r2SCAN+rVV10 run on wurtzite GaN co-doped with Zn (25% of cation sites) and Hf (25% of cation sites), unstressed, disorder represented by a single Ga24Zn12Hf12N48 quasirandom cell finished: mean Z*⊥(Ga), perpendicular to c = 2.76 e, mean Born effective charge of gallium parallel to the c axis = 2.85 e, mean Z*⊥(Zn), perpendicular to c = 1.94 e, mean Born effective charge of zinc parallel to the c axis = 2.05 e, mean Z*⊥(Hf), perpendicular to c = 3.60 e, mean Born effective charge of hafnium parallel to the c axis = 4.12 e